First-principles data

clean β-Si3N4(0001) surface, C atom (bonded to 3 H and C; C-C 1.52 Å) of intact adsorbed GaEt3, coverage 0.67 per nm²; r2SCAN ΔSCF on r2SCAN+rVV10 geometries (remark: not checked against measurements; the surface is metastable, as it has a lower form; partly dissociated, with a bond stretched by over 18%; at best metastable, as a reacted form is lower); C 1s CLS (zero at C attached to 3 H and C in gas-phase Et3Ga) 0.52 eV; initial-state part of the C 1s shift (relative to C bonded to 3 H and C in gaseous GaEt3) 2.24 eV; final-state contribution to the C 1s core-level binding-energy shift relative to C bonded to 3 H and C in gas-phase GaEt3 -1.72 eV
fluorinated (-111) facet of m-HfO2 carrying 18.3 F per nm², one impact of a neutral 35 eV Ar atom, incident along the normal, aimed at a point 0.1 Å from the highest atom, which is F, on a line that passes 0.08 Å from F 1.8 Å above the top and 0.69 Å from Hf at the top, slab at 0 K; r2SCAN molecular dynamics (remark: the total energy wasn't well conserved; one trajectory, not a mean); maximum O recoil energy in the slab 1.15 eV; maximum Hf recoil energy in the slab 7.36 eV; maximum F recoil energy in the slab 19.51 eV
InGaZnO4:W (R3m) at a doping concentration of 4.9×10²⁰ cm⁻³ (4% of Zn replaced), crystal with Ga and Zn in separate layers, periodic array of neutral dopants, at the undoped r2SCAN lattice, site symmetry 3m, no spin-orbit coupling; TASK on r2SCAN geometries (remark: not checked against measurements); rms electron–defect scattering matrix element of the dopant multiplied by supercell volume Ω, for q = 0.50 Å⁻¹ at 0.80 eV from the conduction band edge 87 eV Å³
AlLi (Fd-3m), rearranged configuration of O initially on the Li site; PBEsol + defect scattering theory (remark: not checked against measurements; a host atom left its site as it relaxed); Δρ_0/c in the dilute limit 78.0 μΩ cm per at.%
monoclinic ZrO2 (P21/c), Sr on Zr's site, charge -1, spin 1/2, about C1 symmetry, nucleus: Sr with 7 O at 2.29 to 2.49 Å, part of the defect, 2.38 Å from the atom with the most spin; DD-PBE0 on HSE06 geometries (remark: this charge is never the stable one; the sign means little, as η is near 1); C_Q(⁸⁷Sr) 71.2 MHz
Si0.5Ge0.5(100)-p(2×2) (clean, buckled dimers), one impact of a neutral 50 eV Ar atom, incident along the normal, on a line that passes 0.68 Å from Ge 4.4 Å below the top and 1.25 Å from Si 5.8 Å below the top, slab at 0 K, at the moment of the greatest force on the projectile; RPBE on r2SCAN geometries (remark: not checked against measurements; one trajectory, not a mean); P.E. w.r.t. the resting slab and a non-interacting projectile 33.09 eV
amorphous In-Ga mixed oxide with a molar In-to-Ga ratio of 1:5, O atom (bonded to 3 Ga; 1.82 Å from the defect) at an O vacancy holding one H (charge +1; as H on metal; the missing O was bonded to 3 Ga; nearest metals Ga at 1.8 Å, Ga at 2.0 Å, Ga at 2.1 Å, Ga at 3.1 Å and Ga at 3.6 Å); r²SCAN (remark: such values missed their lab check; a learned potential made the glass); ¹⁷O QCC (C_Q) 5.79 MHz; asymmetry parameter of the nuclear quadrupole interaction 0.45
Al0.25Ga0.75N/GaN(0001) with the Al0.25Ga0.75N coherently strained to the substrate, Ga atom (bonded to 3 N at 1.86 to 1.87 Å; 2.4 Å from the defect's centre; 0.8 Å into the GaN from the interface at the Ga face (0001) of GaN) at an N vacancy (charge +3; 1.6 Å into the GaN from the interface at the Ga face (0001) of GaN) in a stack; r2SCAN ΔSCF on HSE06 geometries (remark: atoms' shifts narrowly missed their lab check; one small model of the interface; the alloy is an ordered stand-in; a final state kept from drawing electrons into an empty level); Ga 2p XPS chemical shift relative to the average binding energy inside defect-free GaN 1.85 eV
prereaction complex for gas-phase formation of TiH2F2 and HF from TiHF3 and H2 by protonolysis, singlet; ωB97X-D3(BJ); length of the Ti–F bond that is cleaved in the reaction 1.75 Å; Ti–F Mayer BO (bond cleaved in the reaction) 0.97; scissile H–H bond distance 0.76 Å; Mayer index for the H–H bond that undergoes scission 0.96; Ti-H internuclear distance for the bond formed in going from reactants to products 2.94 Å; Ti–H Mayer BO (bond made in the reaction) 0.04
uncovered (111) face of iridium, band of the Ir-C stretch of CH2 bonded to C and Ir (mixed with the skeletal bend at CH2 bonded to two C; one mode per cell) at the reacting site after the step Ru(EtCp)2 → C14H17Ru* + H* (Ru(EtCp)2 dissociates at a C-H bond of an ethyl's CH3), 1.0 nm² cell; rev-vdW-DF2 (remark: not checked against measurements; the product may have lower forms); IR intensity per cell with the field normal to the surface 0.0 km/mol
zinc-blende GaP, Mg–H defect pair (Mg_Ga–H_i), charge -1, spin 1/2, about Cs symmetry, nucleus: Ga with 4 P at 2.34 to 2.37 Å and 1 H at 2.61 Å, 3.88 Å from the atom with the most spin, mean of 2 alike; r2SCAN on HSE06 geometries (remark: this charge is never the stable one); N↑ − N↓ in the atom's Voronoi cell 0.011 electrons
TaBr5 adsorbed on Si-terminated TaSi2(10-12) precovered with 3.9 N(CH3)2 per nm², 1.53 nm² cell; rev-vdW-DF2 (remark: it may split as it lands); r_max(Ta–Br), adsorbate-internal bonds 2.53 Å